Computed values

The (11-20) surface of YH2Cl (space group P6/mmm) (15.2 Å film) was studied in PET-MAD-S 1.6 (machine-learned potential), where its γ_surf equals 0.52 J m⁻².
Within DFT (PBEsol), PbCdSn2Se3S (space group Cm) is found to have a heat of formation of -0.47 eV atom⁻¹.
A sheet of MoSeTe (space group P63mc) (4 layers) was studied in sX-LDA, where its theoretical VBM–CBM gap equals 0.00 eV.
Within AM05, a (0001) film of Pd3Cu (about 9 Å thick) is found to have a work function of 5.15 eV.
Within r2SCAN meta-GGA, the (100) surface plane of Ag1 Pt8 (space group I4/mmm) (10.1 Å thick layer) is found to have a density of states within about 0.2 eV of the Fermi energy of 1.118 states/eV per atom.
A neutral vacancy on the rhodium sublattice (6-fold site) in B2 Ba3 Rh7 (space group C2/m) (calculated in a cell of 36 atoms) was studied in r2SCAN meta-GGA, where its density of states within about 0.4 eV of the Fermi energy equals 0.725 states/eV per atom.
Within HSE06 hybrid DFT, Ag1 Au1 Ni2 Sn4 (space group C2/m) is found to have a heat of formation of -0.17 eV atom⁻¹.
Ag7 Pd1 Pt1 (space group P-6) was studied in r2SCAN meta-GGA, where its theoretical VBM–CBM gap equals 0.00 eV.